Computed values

DFT-HSE06 predicts that the (001) surface of Ca2RhF8 (C2/m) (12.7 Å film) has a highest spin moment of any atom of 0.665 Bohr magnetons. DSH gives BeV2O6 (C2) a computed largest eigenvalue gap in the neighborhood of the Fermi level of 5.307 eV and a computed E_gap (HOMO-LUMO) of 5.307 eV. DFT-HSE06 gives a neutral Se-on-Sn antisite in a sheet of Sn2TeSe6 (27-atom cell) (remark: doubtful) an ionization energy of 5.92 eV. DFT-HSE06 predicts that indium at the gallium position in GaAl2P2Sb (I-4m2) (1 out of 5) has a computed largest eigenvalue gap in the neighborhood of the Fermi level of 1.639 eV and a computed E_gap (HOMO-LUMO) of 1.639 eV. DFT-r2SCAN gives Hf2ZrMo3N6 (P-62m) a ΔH_f of -1.09 eV atom⁻¹. optB88-vdW predicts that a neutral tellurium interstitial in ZrTaSe2Te2 (P-3m1) (supercell of 24 atoms) has a DOS near E_F (about ±0.4 eV) of 0.432 states/eV per atom. PET-OMat-S (machine-learned potential) predicts that Mg2Cd4S2Te3Se (C2) has a highest zone-center phonon frequency of the computed cell of 271.7 cm-1. DFT-HSE06 gives Au3Zn8 (C2/m) a computed E_g of 0.00 eV.